Computed values

formula	symmetry	functional	calculated electronic band gap E_g in the nonpolar reference state [eV]
Ca2AgRuO6	R3	DFT (r2SCAN)	0.38
Sr3CaHf4O12	Pm	DFT (r2SCAN)	4.29
Ag3PO4	Pmn21	DFT (r2SCAN)	0.56
Al5C3N	P63mc	DFT (r2SCAN)	1.59